Calculated properties

Calculations on antifluorite Li2Se (+1.6% [001] uniaxial strain, lateral dimensions fixed) with PET-OMAD-S (machine-learned potential) yield a strain energy of 0.903 meV per atom and an applied uniaxial stress (σ > 0 for tension) of 1.029 GPa. Calculations on NaTlO2 [R-3m, No. 166] (-3% biaxial strain parallel to (0001)) with PET-MAD-S 1.6 (machine-learned potential) yield a strain energy of 17.50 meV per atom and a mean in-plane stress σ_∥ (positive = tensile) of -7.134 GPa.